DFT results

compound; symmetry; system; theory; ΔE_sub [eV]
Sn₄Si₄CGe₇; P1, triclinic; antimony on the silicon site (site 4 of 4), 1 out of 8; PBEsol; 0.7
Hf₂As; P31m, trigonal; lead on the arsenic site (site 1 of 2), 1 out of 9; optPBE-vdW; 2.8